crystal; space group; system; functional; result
TaWSi2; P4/mmm, No. 123; -; MACE-MPA-0 (machine-learned potential); formation energy 0.28 eV per atom
ZrTaSi2; Pmm2, No. 25; P = 2.5 GPa; MACE-MPA-0 (machine-learned potential); atomic volume 16.5 Å³/atom